Formula & Case & Theory & Electronic energy of the quartet relative to the doublet [eV] \\
\hline
gaseous WF3(NH2)⁻ & doublet, anion of: amidotrifluorotungsten & r2SCAN-D4//ωB97X-D3(BJ) & 0.15 \\